Computed values

In4ZnP4S (R3m)
functional: r2SCAN meta-GGA
density: 4.58 g/cm³
energy above competing phases: 37 meV/atom
cohesive energy: 3.22 eV/atom

Na6Si2Se7 (C2/c), neutral Se vacancy defect
functional: r2SCAN meta-GGA
change of the net moment by a vacancy: 0.00 μB

monoclinic Bi2O3(010)
functional: r2SCAN+rVV10
surface energy: 0.48 J/m²

scandium germanide Sc3Ge2 (P4/mbm), (100) slab
functional: r2SCAN meta-GGA
work function: 3.56 eV

Ti4Hg2N (Fd-3m)
functional: DFT (PBEsol)
volume: 15.2 Å³ per atom

Ba-Pd-In compound Ba3Pd6In5 (Immm)
functional: r2SCAN meta-GGA
bulk modulus: 59 GPa

Pt11ZrS24 (R-3)
functional: rev-vdW-DF2
density: 7.27 g/cm³
energy above competing phases: 28 meV/atom

zirconium aluminum germanide Zr4AlGe7 (I-4m2), (001) slab
functional: RPBE
remark: on the first side of (001), O next to Zr, H to Ge and Zr
barrier to splitting gaseous H2O in RPBE: 0.88 eV
barrier to splitting adsorbed H2O in RPBE: 1.15 eV
transition-state energy for splitting H2O in RPBE: 0.88 eV

molybdenum cobalt nitride Mo3Co2N (P4132)
functional: r2SCAN meta-GGA
density: 9.54 g/cm³
energy above competing phases: 35 meV/atom
cohesive energy: 5.34 eV/atom
states at Fermi level: 0.73 per eV per atom

Y2Te3 (Fddd), (102) surface
functional: r2SCAN meta-GGA
surface energy: 0.48 J/m²

indium chromium vanadium oxide In7CrV8O32 (C2/m)
functional: HSE06 hybrid DFT
volume: 13.3 Å³ per atom

zirconium germanide ZrGe2 (Cmcm), face: (0 1 0)
functional: r2SCAN meta-GGA
surface energy of the lowest termination of (010): 1.23 J/m²
work function of the lowest termination of (010): 5.23 eV